DFT results

Q: What does PBEsol give for a neutral missing Ge atom in α-germanium monotelluride [R3m] (calculated in a cell of 32 atoms)?
A: The average displacement of first-nearest-neighbor atoms away from the defect site is 0.005 Å and the largest atomic shift in the host crystal is 0.115 Å.

Q: What does r2SCAN give for a neutral P-on-Zn antisite in LiZnP [F-43m] (24-atom cell)?
A: The average displacement of first-nearest-neighbor atoms away from the defect site is 0.057 Å and the largest atomic shift in the host crystal is 0.057 Å.

Task: estimate the r2SCAN+D3(BJ) result for a neutral missing Sn atom (site 3 of 3) in cadmium tin oxide (CdSn₅O₆) [Pmm2] (calculated in a cell of 24 atoms).
Answer: average displacement of first-nearest-neighbor atoms away from the defect site 0.187 Å and largest atomic shift in the host crystal 0.218 Å

Q: What does PBEsol give for a neutral missing As atom (next to 1 Al and 3 Ga) in gallium aluminum arsenide (GaAl₂As₃) [P3m1] (calculated in a cell of 24 atoms)?
A: The average displacement of first-nearest-neighbor atoms away from the defect site is -0.201 Å and the largest atomic shift in the host crystal is 0.531 Å.

Q: What does LDA give for a neutral missing Ta atom in tantalum niobium carbide (TaNbC) [P2/m] (calculated in a cell of 24 atoms)?
A: The average displacement of first-nearest-neighbor atoms away from the defect site is 0.072 Å and the largest atomic shift in the host crystal is 0.091 Å.

Q: What does PBEsol give for a neutral missing Ga atom (site 5 of 5) in AlGa₅N₃P₃ [P3m1] (calculated in a cell of 48 atoms) (remark: doubtful: the result may have an error that comes from the set-up or the analysis)?
A: The average displacement of first-nearest-neighbor atoms away from the defect site is 0.277 Å.

Q: What does PBEsol give for a neutral missing P atom (next to 4 Ga) in GaInAsP [Pmm2] (calculated in a cell of 24 atoms)?
A: The average displacement of first-nearest-neighbor atoms away from the defect site is -0.088 Å and the largest atomic shift in the host crystal is 0.972 Å.

Task: estimate the PBE+D3(BJ) result for a neutral Te-on-Se antisite (site 2 of 3) in Nb2Se3Te [P3m1] (under +1% of biaxial strain in the (0001) plane, 24-atom cell).
Answer: average displacement of first-nearest-neighbor atoms away from the defect site 0.112 Å and largest atomic shift in the host crystal 0.124 Å

Q: What does PBE give for a neutral missing Na atom (site 2 of 2) in sodium disulfide [P31m] (calculated in a cell of 36 atoms)?
A: The average displacement of first-nearest-neighbor atoms away from the defect site is 0.123 Å and the largest atomic shift in the host crystal is 0.189 Å.

Q: What does PBE give for neutral In on the As site (next to 4 Al) in ordered In₀.₂₅Al₀.₇₅As [Amm2] (calculated in a cell of 32 atoms)?
A: The average displacement of first-nearest-neighbor atoms away from the defect site is 0.164 Å and the largest atomic shift in the host crystal is 0.246 Å.

Q: What does PBE give for a neutral missing O atom (next to 2 Si and 1 Ti) in titanium orthosilicate [Cmmm] (calculated in a cell of 24 atoms)?
A: The average displacement of first-nearest-neighbor atoms away from the defect site is 0.290 Å and the largest atomic shift in the host crystal is 0.340 Å.

Q: What does r2SCAN give for a neutral O vacancy in SnO2 [P3221] (27-atom cell)?
A: The average displacement of first-nearest-neighbor atoms away from the defect site is -0.257 Å and the largest atomic shift in the host crystal is 0.358 Å.

Q: What does PBE give for a neutral missing O atom (site 2 of 3) in ordered Ge₀.₂₅Si₀.₇₅O₂ [Immm] (calculated in a cell of 36 atoms)?
A: The average displacement of first-nearest-neighbor atoms away from the defect site is -0.014 Å and the largest atomic shift in the host crystal is 0.110 Å.

Q: What does r2SCAN give for a neutral missing Hf atom (site 2 of 2) in hafnium niobium carbide (Hf₃NbC₄) [R3̄m] (calculated in a cell of 32 atoms)?
A: The average displacement of first-nearest-neighbor atoms away from the defect site is 0.094 Å and the largest atomic shift in the host crystal is 0.097 Å.

Q: What does PBE give for a neutral missing N atom in titanium mononitride (calculated in a cell of 32 atoms)?
A: The average displacement of first-nearest-neighbor atoms away from the defect site is 0.087 Å and the largest atomic shift in the host crystal is 0.087 Å.

Task: estimate the PBE result for a neutral missing Mn atom in rutile-type manganese difluoride (calculated in a cell of 24 atoms).
Answer: average displacement of first-nearest-neighbor atoms away from the defect site 0.261 Å and largest atomic shift in the host crystal 0.349 Å

Q: What does PBEsol give for a neutral missing O atom (site 1 of 4) in magnesium zinc oxide (MgZn₂O₃) [R3] (calculated in a cell of 24 atoms)?
A: The average displacement of first-nearest-neighbor atoms away from the defect site is -0.211 Å and the largest atomic shift in the host crystal is 0.278 Å.

Q: What does PBEsol give for a neutral N vacancy (site 1 of 3) in Sc4InN5 [R-3m] (30-atom cell)?
A: The average displacement of first-nearest-neighbor atoms away from the defect site is 0.044 Å and the largest atomic shift in the host crystal is 0.117 Å.

Task: estimate the PBEsol result for a neutral missing Sn atom in Li₄Au₂SiSn [R3m] (calculated in a cell of 32 atoms).
Answer: average displacement of first-nearest-neighbor atoms away from the defect site -0.139 Å and largest atomic shift in the host crystal 0.781 Å

Task: estimate the PBE result for neutral Ni on the Fe site in Fe₄CoNi₃ intermetallic [Cmmm] (calculated in a cell of 32 atoms).
Answer: average displacement of first-nearest-neighbor atoms away from the defect site -0.015 Å and largest atomic shift in the host crystal 0.031 Å

Q: What does r2SCAN give for a neutral Sn vacancy in SnSiO4 [Pc] (24-atom cell)?
A: The average displacement of first-nearest-neighbor atoms away from the defect site is 0.144 Å and the largest atomic shift in the host crystal is 1.283 Å.

Q: What does r2SCAN give for a neutral missing K atom in potassium molybdenum selenide (KMo₃Se₃) [P6₃/m] (calculated in a cell of 28 atoms)?
A: The average displacement of first-nearest-neighbor atoms away from the defect site is 0.005 Å and the largest atomic shift in the host crystal is 0.023 Å.

Q: What does PBEsol give for a neutral missing Sb atom in Al₃AsSb₂ [Cm] (calculated in a cell of 30 atoms)?
A: The average displacement of first-nearest-neighbor atoms away from the defect site is -0.352 Å and the largest atomic shift in the host crystal is 0.703 Å.

Task: estimate the r2SCAN result for neutral Sn on the Au site in half-Heusler SnAuY [F4̄3m] (calculated in a cell of 24 atoms).
Answer: average displacement of first-nearest-neighbor atoms away from the defect site 0.116 Å and largest atomic shift in the host crystal 0.133 Å

Task: estimate the r2SCAN result for neutral Zn on the Ag site in ZnAg₃ intermetallic [P6₃/mmc] (calculated in a cell of 24 atoms).
Answer: average displacement of first-nearest-neighbor atoms away from the defect site -0.024 Å and largest atomic shift in the host crystal 0.078 Å

Q: What does PBE give for a neutral Ti vacancy in Ruddlesden–Popper Sr3Ti2O7 [I4/mmm] (24-atom cell)?
A: The average displacement of first-nearest-neighbor atoms away from the defect site is 0.098 Å and the largest atomic shift in the host crystal is 0.216 Å.

Task: estimate the PBEsol result for a neutral missing Al atom in α-lithium metaaluminate [R3̄m] (calculated in a cell of 64 atoms).
Answer: average displacement of first-nearest-neighbor atoms away from the defect site 0.124 Å and largest atomic shift in the host crystal 0.125 Å

Task: estimate the PBE+D3(BJ) result for a neutral W vacancy (site 3 of 3) in W3MoSe8 [Pmm2] (24-atom cell).
Answer: average displacement of first-nearest-neighbor atoms away from the defect site -0.037 Å and largest atomic shift in the host crystal 0.054 Å

Q: What does r2SCAN give for a neutral missing C atom in vanadium aluminum carbide MAX phase (calculated in a cell of 32 atoms)?
A: The average displacement of first-nearest-neighbor atoms away from the defect site is -0.002 Å and the largest atomic shift in the host crystal is 0.018 Å.

Task: estimate the PBE result for a neutral missing Si atom (site 1 of 2) in GeSi₂N₄ [P2₁/m] (calculated in a cell of 28 atoms).
Answer: average displacement of first-nearest-neighbor atoms away from the defect site 0.115 Å and largest atomic shift in the host crystal 0.158 Å

Q: What does PBEsol give for a neutral In-on-Ta antisite in wolframite InTaO4 [P2/c] (24-atom cell)?
A: The average displacement of first-nearest-neighbor atoms away from the defect site is 0.135 Å and the largest atomic shift in the host crystal is 0.206 Å.

Q: What does r2SCAN+rVV10 give for a neutral missing W atom in 2H-tungsten diselenide [P6₃/mmc] (calculated in a cell of 24 atoms)?
A: The average displacement of first-nearest-neighbor atoms away from the defect site is 0.011 Å and the largest atomic shift in the host crystal is 0.120 Å.